## amorphous ternary oxide containing gallium and zinc in a mole ratio of 1 to 5, Zn atom (bonded to 5 O at 1.88 to 2.36 Å), defect-free quenched configuration #4
r2SCAN results
remark: such values missed their lab check; a learned potential made the glass
C_Q(⁶⁷Zn): -39.0 MHz
quadrupole asymmetry parameter η: 0.61